DFT results

YSbSe (space group P4/nmm); r2SCAN+rVV10; electric field gradient Vzz at the Sb site: -39.10 10²¹ V/m²; ηQ(Sb): 0.00; highest zero-field quadrupole resonance frequency of antimony-121: 154.0 MHz